{"compound": "a-HfO2 with an OH site density of 6.7 sites/nm²", "system": "reaction O-H* + Hf(NMe2)4 → O-Hf(NMe2)3* + HNMe2 (Hf(NMe2)4 = tetrakis(dimethylamido)hafnium) at a full inhibitor layer of (dimethylamino)dimethyl(3,3,3-trifluoropropyl)silane (bound by SiMe2(C2H4CF3)(NMe2) + H* → SiC5H10F3* + C2H7N; 1.7 per nm²), less one molecule per cell,, A = 1.19 nm² per cell", "method": "HSE06-D3(BJ)//r²SCAN+rVV10", "remark": "not checked against measurements; one patch of a glass that a learned potential made", "reaction energy (from the separated reactants to the adsorbed products) [eV]": -1.46, "reaction energy (from the separated reactants to the separated products) [eV]": -2.10}
{"compound": "α-cristobalite SiO2(101) surface with a single-silanol density of 4.9 nm⁻²", "system": "HfCl4 adsorbed on a full inhibitor layer of (dimethylamino)trimethylsilane (bound by SiMe3(NMe2) + H* → SiC3H9* + C2H7N; 2.5 per nm²), A = 1.63 nm² per cell", "method": "rev-vdW-DF2//r²SCAN+rVV10", "remark": "not checked against measurements", "molecular adsorption energy (negative if bound) [eV]": -0.32}